Computed values

HSE06 + SOC predicts that the Al0.0625Ga0.9375As0.3125P0.6875–Al0.375Ga0.625As0.75P0.25 heterointerface, coherently strained to (110)-oriented In0.125Ga0.875P has a barrier height for electrons going from Al0.0625Ga0.9375As0.3125P0.6875 to Al0.375Ga0.625As0.75P0.25 of -0.248 eV, a barrier height for holes going from Al0.0625Ga0.9375As0.3125P0.6875 to Al0.375Ga0.625As0.75P0.25 of -0.155 eV, a calculated bandgap of Al0.0625Ga0.9375As0.3125P0.6875 of 2.05 eV and a calculated bandgap of Al0.375Ga0.625As0.75P0.25 of 1.64 eV.
r²SCAN+rVV10 predicts that monolayer SnSe2 stacked on monolayer PtS2 has a binding energy between the layers of 13.6 meV/Å², an interlayer distance of 3.35 angstrom and a dipole-induced potential step at the interface of -0.0739 eV.
r²SCAN+rVV10 with HSE06 band edges predicts that a ZnCN2(110) (I-42d)/InP(110) (F-43m) stack has a barrier height for holes going from ZnCN2 to InP of -1.09 eV and a barrier height for electrons going from InP to ZnCN2 of 2.45 eV.
r²SCAN+rVV10 with HSE06 band edges predicts that Fd-3m Ge(100) on Pm-3m PbTiO3(100) has a barrier height for holes going from Ge to PbTiO3 of 2.51 eV and a barrier height for electrons going from PbTiO3 to Ge of 0.473 eV.
r²SCAN+rVV10 predicts that TaSe3(10-1) (P21/m) deposited on AlSb(110) (F-43m) (remark: this method failed a lab check: work of separation) has a work per unit area to separate the interface into two free surfaces of 0.262 J/m2.
r²SCAN+rVV10 gives SnS(100) (Pnma) deposited on Ga2AsP(100) (P-4m2) [zincblende (110)] a work per unit area to separate the interface into two free surfaces of 0.414 J/m2, a shortest interfacial contact distance of 2.31 angstrom and an interfacial dipole shift of -0.767 eV.
r²SCAN+rVV10 predicts that Ag2F(10-10) (P-3m1) deposited on ZnGa2Te4(100) (I-4) has a shortest interfacial contact distance of 2.57 angstrom and an interfacial dipole shift of -0.428 eV.
r²SCAN+rVV10 gives Pd20Te7(01-12) (R-3) deposited on Cu2MgSiS4(010) (Pmn21) (remark: this method failed a lab check: work of separation) a work per unit area to separate the interface into two free surfaces of 0.920 J/m2.